First-principles data

We ran GGA-PBEsol on Al3GaC2O2 (Fmm2) (uniaxial ε_[010] = +1.6%, ε⊥ = 0) and found that its E(ε) − E(0) is 2.484 meV/atom and its axial stress under uniaxial loading (tensile positive) is 4.278 GPa.
When BaOsAsO6 (P312) is calculated with PBEsol+U (remark: not the ground state), the density of electronic states g(E) within roughly 0.2 eV on either side of the Fermi level is 0.450 states/eV per atom, the spin polarisation near the Fermi level is 56.02 % and the maximum site-projected spin moment is 1.684 Bohr magnetons.
We ran r²SCAN on NaH3N3C3O3Cl (R3m) ((0001) plane strained biaxially by -2.25%, remaining dimensions unchanged) (remark: without LO-TO splitting) and found that its ω_max(Γ) is 3278 cm⁻¹.
We ran PET-MAD-S 1.6 (machine-learned potential) on Au2Al3 (P-3m1) and found that its K0 is 97 GPa.
We ran r²SCAN on RuSn (Pm-3m) (remark: doubtful) and found that its density of electronic states g(E) within roughly 0.4 eV on either side of the Fermi level is 0.375 states/eV per atom.
We ran EDIP (force field) on 3C-silicon carbide (F-43m) (+1% (111) biaxial strain) and found that its lowest optical-branch frequency at the BZ center (negative for an imaginary mode) is 1078 cm⁻¹.
When Ag2CuVTe4 (P-42m) is calculated with GGA-PBEsol, the E_form is -0.14 eV/atom.
When LiFeSn2O6 (R3) is calculated with Hartree-Fock (remark: not the ground state), the lowest optical-branch frequency at the BZ center (negative for an imaginary mode) is 165.1 cm⁻¹.
When BaIn2Te4 (Cccm) is calculated with r²SCAN, the E_form is -0.98 eV/atom.
When Ba2CaZnO4 (Cmmm) is calculated with WC (remark: doubtful: it includes the strain energy of another functional's geometry), the energy of mixing ΔE_mix (reference states: Ca3ZnO4 and Ba3ZnO4, both in space group Cmmm) is 102.8 meV/atom.
When Na2LaTlI6 (R3) (pressurized to 2 GPa) is calculated with r²SCAN, the length of lattice vector a is 7.900 Å, the c is 21.56 Å, the mass per unit volume is 4.920 g/cc, the ⟨dNN⟩ is 3.097 Å, the d_min(Na–first shell) is 3.057 Å and the maximum distance from Na to its first-shell neighbors is 3.149 Å.
When Nb2Ru2CN2 (Imm2) is calculated with GGA-PBEsol, the density of electronic states g(E) within roughly 0.2 eV on either side of the Fermi level is 0.505 states/eV per atom.